First-principles data

| formula | space group | system | functional | result |
|---|---|---|---|---|
| La5As4Se | Immm | - | r2SCAN+rVV10 | average La Bader charge 1.65 e; average As Bader charge -1.72 e; average Se Bader charge -1.39 e |
| Zn11Ba3 | Immm | - | r²SCAN | average Ba Bader charge 1.17 e; average Zn Bader charge -0.32 e |
| NpAgSr2O6 | C2/m | - | r²SCAN | highest spin moment in any atom-centred sphere 1.07 μ_B |
| SrCe2S4 | I-42d | - | r²SCAN | formation energy from the elements -2.44 eV per atom |
| Nb4Li3NaO12 | Im-3 | - | r²SCAN | n-type DOS effective mass 1.1 m0; NC (300 K) 2.8e+19 per cm³; energy distance from the lowest conduction band to the next 0.00 eV; mh* 5.8 m0; hole density-of-states effective mass 23 m0; Nv at 300 K 2.8e+21 per cm³ |
| NpNaSe2 | R-3m | 237Np Mössbauer spectrum | r2SCAN+rVV10 | Np IS vs. NpAl2 23 mm/s |
| Co2TlBr6 | C2/c | - | r2SCAN+U+rVV10 | energy above the convex hull 97 meV per atom; volumetric mass density 4.83 g cm⁻³; formation enthalpy with spin-orbit coupling -0.578 eV per atom |
| AgAsOSe | P21 | - | r2SCAN shifted to the HSE06 gap | refractive index extrapolated to infinite wavelength 2.55; electronic contribution to the dielectric constant 6.52; 589 nm refractive index 2.91; long-wavelength birefringence 0.146; 589 nm birefringence 0.336; E_onset (direct absorption, α = 1/μm) 2.20 eV |
| C10H28Cl2N2O2S2 | P-1 | - | r²SCAN | r2SCAN band gap without spin-orbit coupling 5.06 eV |
| Nb4MnPt5 | P4/mmm | - | r²SCAN | mean atomic volume 15.9 Å3/atom |
| Ca2CdAsP | Cmc21 | - | r2SCAN+rVV10 | electric field gradient (EFG) Vzz at phosphorus nuclei -4.68 ×10²¹ V/m²; EFG asymmetry parameter η at the P site 0.36 |
| Ga2Rb2P2S9 | Pmn2_1 | - | r2SCAN+rVV10 | average Rb Bader charge 0.86 e; average Ga Bader charge 1.29 e; average P Bader charge 1.65 e; average S Bader charge -0.84 e |